First-principles data

Formula	Symmetry	Functional	Result
HoNiP	P63/mmc	r²SCAN	minimum Ni–P interatomic distance 2.23 Å; minimum Ho–Ni interatomic distance 2.90 Å; minimum Ho–P interatomic distance 2.92 Å
LaAu2Al	Pnma	r²SCAN	ħω_p (intraband, unscreened) 2.73 eV; lowest of the three principal unscreened plasma energies 2.65 eV; energy of the lowest plasmon mode 12.24 eV; localised surface plasmon Q factor (−ε_1/ε_2) for 633 nm light 0.17; α_s (opaque sample) 40 %; T_lum (film thickness 10 nm) 25 %
Ba₄Lu₆O₁₃	Iba2	r2SCAN shifted to the HSE06 gap	refractive index for 589 nm light polarised parallel to the a-axis 1.94; refractive index along the b axis at 589 nm 1.98; n (E ∥ c, λ = 589 nm) 1.96
C13H19NO5	P21	r2SCAN+rVV10	minimum H–O interatomic distance 0.99 Å; minimum C–H interatomic distance 1.09 Å; closest C–C contact distance 1.21 Å; minimum C–O interatomic distance 1.22 Å; minimum C–N interatomic distance 1.35 Å
Y₅Zn₄In	P4/mmm	r²SCAN	elastic stiffness C11 100 GPa; elastic stiffness C12 45.4 GPa; elastic stiffness C13 49.9 GPa; elastic stiffness C33 96.2 GPa; elastic stiffness C44 52.4 GPa; elastic stiffness C66 50.9 GPa
MgTiNiZn	F4̄3m	r²SCAN	spectral reflectance R(λ) at 450 nm 50 %; spectral reflectance R(λ) at 550 nm 51 %; spectral reflectance R(λ) at 633 nm 50 %; spectral reflectance R(λ) at 650 nm 51 %
Ca₃MoN₄	Pmn2₁	r²SCAN	volume 16.3 Å^3/atom
Ba₂AuGeSi₂	Fmmm	r²SCAN	closest Si–Si contact distance 2.38 Å; minimum Ge–Si interatomic distance 2.46 Å; minimum Au–Si interatomic distance 2.47 Å; minimum Ba–Ge interatomic distance 3.45 Å
Co2CrS4	Imma	r²SCAN	magnetic moment 0.00 Bohr magnetons per atom
BaAgNbS₄	P2₁/m	r2SCAN+rVV10	CBM effective mass 2.80 m_0
CaAgZnGe2	I-4m2	r²SCAN	formation energy -0.37 eV per atom
WPt2Cu	P4/mmm	r²SCAN	elastic stiffness C11 441 GPa; elastic stiffness C12 114 GPa; elastic stiffness C13 204 GPa; elastic stiffness C33 319 GPa; elastic stiffness C44 137 GPa; elastic stiffness C66 90.8 GPa